Calculated properties

Within HSE06-D3(BJ) on r2SCAN+rVV10 geometries, the MoS2/Ga2S3 heterobilayer with polar α-In2Se3-type Ga2S3 ((2×2)/(√3×√3)R30° supercell, polar layer strained to match, polarization pointing away from MoS2 on its octahedral side) (remark: not checked against measurements) is found to have an electrostatic potential step (vacuum above minus below) of -1.613 V. Within HSE06-D3(BJ) on r2SCAN+rVV10 geometries, monolayer H-MoTe2 on a polar monolayer of α-In2Se3-type Ga2S3 (1×1 on 1×1 cells, the polar layer strained to fit, the polar layer's dipole away from H-MoTe2, which lies on its sixfold side) (remark: not checked against measurements) is found to have an electrostatic potential step (vacuum above minus below) of -1.635 V. a heterobilayer with HfSe2 on top of polar CuInP2Se6 (HfSe2 on the polar layer's Cu-bearing face, √3×√3 on 1×1 cells twisted by 30°, polar layer strained to fit with its dipole pointing at the interface) was studied in HSE06-D3(BJ) on r2SCAN+rVV10 geometries (remark: not checked against measurements), where its electrostatic potential step (vacuum above minus below) equals 0.321 V. monolayer SnSe2 on a polar monolayer of CuInP2Se6 (√3×√3 on 1×1 cells, rotated by 30°, the polar layer strained to fit, the polar layer's dipole towards SnSe2, which lies on its side with the Cu) was studied in HSE06-D3(BJ) on r2SCAN+rVV10 geometries (remark: not checked against measurements), where its electrostatic potential step (vacuum above minus below) equals 0.276 V. Within HSE06-D3(BJ) on r2SCAN+rVV10 geometries, an AlTe/α-In2Se3 heterostructure (GaSe-type monolayer on polar monolayer) (1×1 on 1×1 cells, the polar layer strained to fit, the polar layer's dipole away from GaSe-type AlTe, which lies on its sixfold side) (remark: not checked against measurements) is found to have an electrostatic potential step (vacuum above minus below) of -1.131 V. monolayer GaS on a polar monolayer of CuInP2S6 (√3×√3 on 1×1 cells, rotated by 30°, the polar layer strained to fit, the polar layer's dipole away from GaS, which lies on its side without the Cu) was studied in HSE06-D3(BJ) on r2SCAN+rVV10 geometries (remark: not checked against measurements), where its electrostatic potential step (vacuum above minus below) equals -0.503 V. Within HSE06-D3(BJ) on r2SCAN+rVV10 geometries, the InSe/Ga2Te3 heterobilayer with polar α-In2Se3-type Ga2Te3 ((1×1) on (1×1), polar sheet strained to be commensurate, its out-of-plane polarisation away from the InSe stacked on its six-fold coordinated side) (remark: not checked against measurements) is found to have an electrostatic potential step (vacuum above minus below) of -0.957 V. Within HSE06-D3(BJ) on r2SCAN+rVV10 geometries, a heterobilayer with WS2 on top of polar CuBiP2S6 (commensurate 2×2/1×1 heterobilayer, strain applied to the polar layer, whose dipole points at WS2 on its Cu side) (remark: not checked against measurements) is found to have an electrostatic potential step (vacuum above minus below) of 0.275 V. Within HSE06-D3(BJ) on r2SCAN+rVV10 geometries, the BN/In2Te3 heterobilayer with polar α-In2Se3-type In2Te3 (√3×√3 on 1×1 cells, rotated by 30°, the polar layer strained to fit, the polar layer's dipole towards BN, which lies on its fourfold side) (remark: not checked against measurements) is found to have an electrostatic potential step (vacuum above minus below) of 1.203 V.